Computed values

According to HSE06, Zn-Sn co-doped wurtzite GaN with 12.5% Zn and 12.5% Sn on the cation sites (zero stress, one Ga36Zn6Sn6N48 special quasirandom structure (SQS)) (remark: this method missed its lab check) has a calculated band gap (counting any defect levels) of 1.8 eV.

According to HSE06 on r²SCAN+rVV10 geometries, the P21/c monoclinic phase of Hf0.5Zr0.5O2 with Gd dopants at 12.5% of cation sites and charge-neutralizing O vacancies at 3.12% of sites (Hf14Zr14Gd4O62 SQS supercell, one configuration, matched to the polar phase's (001) plane at +2% biaxial strain, own lowest-energy orientation) (remark: not checked against measurements; 4f levels left out) has a calculated band gap (counting any defect levels) of 5.2 eV.

According to HSE06 on r²SCAN+rVV10 geometries, Ca-Si co-doped wurtzite AlN with 12.5% Ca and 12.5% Si on the cation sites (stress-free, one Al36Ca6Si6N48 SQS, most favourable unconstrained ferroelectric reversal path identified in a cell of 48 f.u.) has a calculated band gap (at the transition state) of 3.8 eV.

At the HSE06 level, wurtzite AlN with Mg on 16.7% of the cation sites and Ti on 16.7% of the cation sites (stress-free, one quasi-random Al32Mg8Ti8N48 cell) (remark: this method missed its lab check) shows a calculated band gap (counting any defect levels) of 2.8 eV.

At the HSE06 level, Nb- and N-doped o-HfO2 (Pca2₁), Nb on 12.5% of cation sites and N on 6.25% of anion sites (zero stress, one Hf28Nb4O60N4 special quasirandom structure (SQS)) (remark: not checked against measurements) shows a calculated band gap (counting any defect levels) of 4.0 eV.

At the HSE06 on r²SCAN+rVV10 geometries level, an SnS-type monolayer of GeS (at +2% strain along the zigzag axis with the other axis held, relaxed from a polar start) (remark: not checked against measurements) shows a calculated band gap of 2.5 eV.

According to r2SCAN, t-phase Hf0.5Zr0.5O2 (P42/nmc) with 6.25% La (cation-site basis) and 1.56% compensating O vacancies (O-site basis) (Hf15Zr15La2O63 SQS supercell, one configuration, matched to the polar phase's (111) plane at -1% biaxial strain, own lowest-energy orientation) (remark: not checked against measurements; the tetragonal cell is distorted, and is tetragonal only on average) has a calculated band gap (counting any defect levels) of 4.5 eV.

At the HSE06 level, tetragonal (P42/nmc) ZrO2 with Gd on 6.25% of the cation sites and Ta on 6.25% of the cation sites (stress-free, one quasi-random Zr28Gd2Ta2O64 cell) (remark: not checked against measurements; 4f levels left out) shows a calculated band gap (counting any defect levels) of 5.6 eV.

At the HSE06 on r²SCAN+rVV10 geometries level, wurtzite Al0.75Sc0.25N carrying Zn on the cation sublattice at 4.17% site occupancy and O on the anion sublattice at 4.17% site occupancy (stress-free, one Al34Sc12Zn2N46O2 SQS, most favourable unconstrained ferroelectric reversal path identified in a cell of 48 f.u.) shows a calculated band gap (at the transition state) of 3.9 eV.

At the HSE06 on r²SCAN+rVV10 geometries level, perovskite SrZrO3 with 4 Ba for Sr in 8 formula units (one quasi-random cell, stress-free, space group Pmm2) (remark: not checked against measurements) shows a calculated band gap of 5.0 eV.

At the HSE06 on r²SCAN+rVV10 geometries level, tetragonal P42/nmc HfO2 with Si substituting 6.25% of the cations (zero stress, one Hf30Si2O64 special quasirandom structure (SQS)) (remark: not checked against measurements; the tetragonal cell is distorted, and is tetragonal only on average) shows a calculated band gap (counting any defect levels) of 6.2 eV.

At the HSE06 on r²SCAN+rVV10 geometries level, wurtzite Al0.67Sc0.33N containing 8.33 at.% boron relative to total cations ((0001) epitaxial film, 0% biaxial strain, alloy modeled by one Al28Sc16B4N48 SQS) (remark: this method missed its lab check) shows a calculated band gap (counting any defect levels) of 3.6 eV.

At the HSE06 on r²SCAN+rVV10 geometries level, ZrO2 (polar orthorhombic Pca2₁) doped with Ca on 3.12% of the cation sublattice and charge-balanced by vacancies on 1.56% of O sites ((001) epitaxial film, -2% biaxial strain, alloy modeled by one Zr31CaO63 SQS, polarization reversal of 32 formula units along the lowest path found without constraints) shows a calculated band gap (at the transition state) of 5.5 eV.

According to HSE06 on r²SCAN+rVV10 geometries, wurtzite GaN with Gd on 16.7% of the cation sites (stress-free, one quasi-random Ga40Gd8N48 cell, uniform polarization reversal through the layered hexagonal structure) (remark: 4f levels left out) has a calculated band gap (at the transition state) of 2.3 eV.

According to HSE06 on r²SCAN+rVV10 geometries, AlN:Si with compensating cation vacancies, layered hexagonal with the layers fixed flat, cation-site fractions 6.25% Si and 2.08% vacant (zero stress, one Al44Si3N48 special quasirandom structure (SQS)) (remark: this method missed its lab check) has a calculated band gap (counting any defect levels) of 4.5 eV.

At the r2SCAN level, zinc blende Ga0.75Sc0.25N with La on 4.17% of the cation sites (stress-free, one quasi-random Ga34Sc12La2N48 cell) (remark: the same calculation in HSE06 missed its lab check) shows a calculated band gap (counting any defect levels) of 2.3 eV.

According to r2SCAN, wurtzite ZnO containing 8.33 at.% beryllium relative to total cations ((0001) epitaxial film, -3% biaxial strain, alloy modeled by one Zn44Be4O48 SQS) (remark: the same calculation in HSE06 missed its lab check) has a calculated band gap (counting any defect levels) of 1.5 eV.

According to HSE06 on r²SCAN+rVV10 geometries, polar o-phase (Pca21) Hf0.5Zr0.5O2 containing uncompensated O vacancies at a site concentration of 1.56% (-2% biaxially strained (001) film, disorder represented by a single Hf16Zr16O63 SQS, concerted polarization flip along the tetragonal pathway) has a calculated band gap (at the transition state) of 2.3 eV.

At the HSE06 on r²SCAN+rVV10 geometries level, Ca-Ta co-doped wurtzite AlN with 8.33% Ca and 4.17% Ta on the cation sites (zero stress, one Al42Ca4Ta2N48 special quasirandom structure (SQS)) (remark: this method missed its lab check) shows a calculated band gap (counting any defect levels) of 3.8 eV.

According to r²SCAN+rVV10, polar orthorhombic (space group No. 29) Hf0.5Zr0.5O2 co-substituted with Y (6.25% of cation sites) and Ge (3.12% of cation sites) plus compensating O-site vacancies (1.56% of O sites) (zero stress, one Zr15Hf14Y2GeO63 special quasirandom structure (SQS)) (remark: not checked against measurements) has a calculated band gap (counting any defect levels) of 4.1 eV.

At the LDA level, wurtzite AlN with Mg on 25% of the cation sites and Hf on 25% of the cation sites, with the dopants confined to every second basal plane (stress-free, Al24Mg12Hf12N48 cell) (remark: the same calculation in HSE06 missed its lab check) shows a calculated band gap (counting any defect levels) of 1.3 eV.

According to LDA, TiO2 in the rutile structure with Ge occupying 1 of the Ti sites in 8 formula units ((101) layer lattice-matched to SnO2 by in-plane strain, P1 symmetry) (remark: not checked against measurements) has a calculated band gap of 2.1 eV.

At the HSE06 on r²SCAN+rVV10 geometries level, the (101) head-to-tail 90° domain wall in ferroelectric orthorhombic ZrO2 (Pca21) (a twin that exchanges a and c, by the operation (c,b,a)) (remark: not checked against measurements) shows a calculated band gap (of a single domain, on the supercell's k-mesh) of 5.5 eV, a calculated band gap (with the walls, on the supercell's k-mesh) of 5.4 eV, a valence band maximum referenced to the monodomain VBM of 0.03 eV, a conduction band minimum relative to that of a single domain of -0.10 eV and a size of the potential step across the wall of 0.18 eV.

According to PBEsol, layered hexagonal (held flat) AlN with Mg on 33.3% of the cation sites and V on 16.7% of the cation sites (stress-free, one quasi-random Al24Mg16V8N48 cell) (remark: the same calculation in HSE06 missed its lab check) has a calculated band gap (counting any defect levels) of 0.5 eV.

According to HSE06 on r²SCAN+rVV10 geometries, the 12-formula-unit anatase TiO2 cell containing 2 B_Ti and 1 oxygen vacancy (V_O) (most favorable arrangement found, P1 symmetry, no external stress) (remark: not checked against measurements) has a calculated band gap of 4.0 eV.

At the HSE06 on r²SCAN+rVV10 geometries level, Ca-Ti co-doped wurtzite GaN with 12.5% Ca and 12.5% Ti on the cation sites (0 GPa, one Ga36Ca6Ti6N48 quasirandom supercell, spatially uniform +P to −P switching through P6_3/mmc) shows a calculated band gap (at the transition state) of 2.5 eV.

At the PBEsol level, HfO2 in the tetragonal P42/nmc phase with 6.25% yttrium and 6.25% niobium substitution on the cation sublattice (Hf28Y2Nb2O64 SQS supercell, one configuration, matched to the polar phase's (001) plane at 0% biaxial strain, own lowest-energy orientation) (remark: not checked against measurements; the tetragonal cell is distorted, and is tetragonal only on average) shows a calculated band gap (counting any defect levels) of 3.4 eV.

According to LDA, zinc-blende Al0.75Sc0.25N co-doped with 2.08% Zn on the cation sublattice and 2.08% O on the anion sublattice (zero stress, one Al35Sc12ZnN47O special quasirandom structure (SQS)) (remark: the same calculation in HSE06 missed its lab check) has a calculated band gap (counting any defect levels) of 2.7 eV.

At the optB86b-vdW level, a 5-layer stack of BN in Ab Bc Ca Bc Cb stacking (registry given bottom first, anions in caps) (remark: not checked against measurements) shows a calculated band gap of 4.1 eV.

According to HSE06 on r²SCAN+rVV10 geometries, wurtzite Al0.75Sc0.25N containing 4.17 at.% gadolinium relative to total cations (stress-free, one Al34Sc12Gd2N48 SQS, most favourable unconstrained ferroelectric reversal path identified in a cell of 48 f.u.) (remark: 4f levels left out) has a calculated band gap (at the transition state) of 4.0 eV.

According to HSE06, polar orthorhombic (Pca21) Hf0.5Zr0.5O2 with Ga on 6.25% of the cation sites and Ta on 6.25% of the cation sites (stress-free, one quasi-random Hf14Zr14Ga2Ta2O64 cell) (remark: not checked against measurements) has a calculated band gap (counting any defect levels) of 5.4 eV.

According to LDA, wurtzite Al0.67Sc0.33N containing 16.7 at.% lanthanum relative to total cations ((0001) epitaxial film, -3% biaxial strain, alloy modeled by one Al24Sc16La8N48 SQS) (remark: the same calculation in HSE06 missed its lab check) has a calculated band gap (counting any defect levels) of 2.1 eV.